Task: estimate the r²SCAN on r²SCAN+rVV10 geometries result for the reaction Si-F + NH3 → Si-NH2 + HF of one molecule with one Si-F bond in fluorine-doped silicate glass (SiOF) with 7 at% F (Si36F8O68 supercell) (at one 1.58 Å bond picked as typical, with the attacked Si bonded to F at 1.58, O at 1.60, O at 1.62 and O at 1.62 Å, and the leaving F to 1 Si) (remark: barely checked against measurements; the glass is a bond-switching model; probably about 0.2 eV too low, to judge by coupled cluster on molecules).
Answer: TS energy (relative to the isolated molecule and bare glass) 1.10 eV and E_act with respect to the molecule's most favorable state next to the bond 1.34 eV

Task: estimate the PBEsol result for the band of the wag of SbH2 bonded to Ge (one mode per cell) at the reacting site after the step SbH3(g) → SbH2* + H* (at the two atoms of one dimer (bare Ge and bare Ge)) on otherwise H-covered Si(001)-2×1 (2.4 nm² cell) (remark: not checked against measurements; the product may have lower forms; rough, from few k-points).
Answer: IR intensity per cell summed over both in-plane directions 49 km/mol

Q: What does HSE06 give for self-trapped holes (a peroxide at charge +2) in amorphous In-Ga-Zn oxide (In:Ga:Zn = 4:2:3) (on atoms within a few Å of an O site at the top of the valence band, originally bonded to Zn at 1.91 Å, In at 2.11 Å, In at 2.12 Å) (remark: a learned potential made the glass; not checked against measurements, and a related check on crystals missed; a single hole may be bound too weakly; one site in one model)?
A: The effective correlation energy U is -0.15 eV.

Task: estimate the PBE0-D3(BJ)//ωB97X-D3(BJ) result for the gas-phase dissociative ionization e⁻ + AlBr3(NHMe2) → AlBr3⁺ + HNMe2 + 2 e⁻ (remark: not checked against measurements).
Answer: thermochemical reaction threshold ΔE(0 K) 12.09 eV